{"compound": "OH/H-terminated Si(100)-(2×1) (one of each per dimer, all OH on the same side of the dimer row)", "system": "band of the torsion of OH bonded to Si (one mode per cell) at the reacting site after the step O-H* + Hf(NEtMe)4 → O-Hf(NEtMe)3* + HNEtMe, 1.2 nm² cell", "method": "r2SCAN+rVV10", "remark": "not checked against measurements; this method's intensities are noisy on Si and Ge, and weak ones by twofold or more; the product may have lower forms", "infrared intensity (per cell, field normal to the surface) [km/mol]": 0.2}
{"compound": "Q³ α-cristobalite SiO2(101) surface (4.9 SiOH nm⁻²)", "system": "band of the bend of OH bonded to Si (the higher in wavenumber of 2 such; one mode per cell) at the reacting site after the step O-SiH3* + H2O → O-SiH2(OH)* + H2 (earlier: SiH3(NiPr2) binds at O-H and loses NiPr2 as HNiPr2), 1.6 nm² cell", "method": "r2SCAN+rVV10", "remark": "not checked against measurements; the product may have lower forms", "infrared intensity (per cell, field normal to the surface) [km/mol]": 0.6}